First-principles data

crystal  symmetry  system  functional  remark  result  measured
YCu2Sn2  P4/nmm, #129  +2% biaxial strain in the (001) plane  HSE06  doubtful  density of states within about 0.2 eV of the Fermi energy 0.254 states/eV per atom; strain-induced change in total energy 6.136 meV/atom  -
B2 CoFe  Pm-3m, #221  +1.5% biaxial strain in the (110) plane  LDA+SOC  -  density of states within about 0.2 eV of the Fermi energy 0.999 states/eV per atom; largest local spin magnetic moment μ_spin 2.621 μ_B; maximum absolute site-resolved orbital moment m_orb 0.068 μ_B  unstrained CoFe (Pm-3m): ordered moment = 2.9 μB (for Fe)
RuCu4Al2  I4mm, #107  -  HSE06  -  density of states within about 0.2 eV of the Fermi energy 0.532 states/eV per atom  -
Ca2LaPt2PdGa3  Amm2, #38  at 3 GPa  rVV10  -  density of states within about 0.2 eV of the Fermi energy 0.543 states/eV per atom  -
C54 TiGe2  Fddd, #70  +0.5% biaxial strain in the (010) plane  rVV10+SOC  -  density of states within about 0.2 eV of the Fermi energy 0.399 states/eV per atom; strain-induced change in total energy 0.770 meV/atom; mean in-plane stress (negative in compression) 1.489 GPa  -
Mg2CoZn3  R-3m, #166  +1.2% shear strain between [11-20] and [1-100]  PBEsol  -  density of states within about 0.2 eV of the Fermi energy 0.508 states/eV per atom; strain-induced change in total energy 0.370 meV/atom; shear component of the stress tensor 0.662 GPa  -
Au2AgSn  R3m, #160  -  PBEsol  -  density of states within about 0.2 eV of the Fermi energy 0.309 states/eV per atom  -
YScSe  P4/nmm, #129  +1.6% biaxial strain in the (001) plane, other dimensions held  LAK  -  density of states within about 0.2 eV of the Fermi energy 0.755 states/eV per atom  -
LiVNO  Pmmn, #59  -  r2SCAN  -  density of states within about 0.2 eV of the Fermi energy 0.354 states/eV per atom  -
BaAg2ZnSn  Imm2  -  PBEsol  -  density of states within about 0.2 eV of the Fermi energy 0.374 states/eV per atom; VRH shear modulus G 18.93 GPa; polycrystalline Young's modulus (Hill) 51.18 GPa; ν_H 0.351; speed of sound (longitudinal, polycrystalline) 3.332 km s⁻¹; S-wave velocity of the polycrystalline material 1.594 km s⁻¹  -
SnWSSe3  Pm, #6  -  r²SCAN+rVV10  -  density of states within about 0.2 eV of the Fermi energy 0.226 states/eV per atom  -
TiCrAs2  Pmc21  -  PBEsol  -  density of states within about 0.2 eV of the Fermi energy 0.720 states/eV per atom; spin polarization near E_F -9.33 %; largest local spin magnetic moment μ_spin 1.996 μ_B  -
ZrNiZnSi2  I-4m2, #119  -  PBEsol  -  density of states within about 0.2 eV of the Fermi energy 0.262 states/eV per atom; VRH shear modulus G 73.37 GPa; polycrystalline Young's modulus (Hill) 190.6 GPa; C11 242.1 GPa; C12 107.5 GPa; C13 116.2 GPa  -
Y6NiGe2  P-62m, #189  -  LDA  -  density of states within about 0.2 eV of the Fermi energy 1.421 states/eV per atom  -
LaCo2B2  I4/mmm, #139  -1.5% uniaxial strain along [001]  r2SCAN  -  density of states within about 0.2 eV of the Fermi energy 0.400 states/eV per atom; strain-induced change in total energy 1.559 meV/atom; tension-positive uniaxial stress -2.569 GPa  -
HfTaSnS6  P3m1  on the lattice of HfTaSnSe6  OFR2  -  density of states within about 0.2 eV of the Fermi energy 0.302 states/eV per atom  -
CuInSn  P4mm, #99  at 4 GPa  SCAN  -  density of states within about 0.2 eV of the Fermi energy 0.360 states/eV per atom  -
YFeGa  P4/nmm, #129  -  HSE06  doubtful: a missing or small moment may come from starting with too little spin, or none  density of states within about 0.2 eV of the Fermi energy 0.320 states/eV per atom  -
bcc V  -  +2.25% uniaxial strain along [111]  LDA  -  density of states within about 0.2 eV of the Fermi energy 1.721 states/eV per atom; average Fermi velocity 4.095 10⁵ m/s; strain-induced change in total energy 0.912 meV/atom; tension-positive uniaxial stress 1.361 GPa  -
TaNi7  Fm-3m, #225  -3% uniaxial strain along [110]  PBEsol  -  density of states within about 0.2 eV of the Fermi energy 1.290 states/eV per atom; strain-induced change in total energy 9.611 meV/atom; tension-positive uniaxial stress -9.662 GPa  -
Hf3TaBi2As2  P3m1, #156  on the lattice of Hf3ZrBi2As2  r2SCAN  -  density of states within about 0.2 eV of the Fermi energy 0.363 states/eV per atom; VRH shear modulus G 52.23 GPa; polycrystalline Young's modulus (Hill) 133.9 GPa; C11 146.9 GPa; C12 74.44 GPa; C13 79.67 GPa  -
FeSi-type RhSn  -  -  MS2  -  density of states within about 0.2 eV of the Fermi energy 0.265 states/eV per atom  -
WAs2  C2/m, #12  +2.4% biaxial strain in the (100) plane, other dimensions held  r2SCAN  -  density of states within about 0.2 eV of the Fermi energy 0.369 states/eV per atom; strain-induced change in total energy 20.74 meV/atom; mean in-plane stress (negative in compression) 7.807 GPa  -
MnFe2PtNi2  C2/m, #12  -  PBEsol  -  density of states within about 0.2 eV of the Fermi energy 0.971 states/eV per atom; spin polarization near E_F 2.70 %; largest local spin magnetic moment μ_spin 2.952 μ_B  -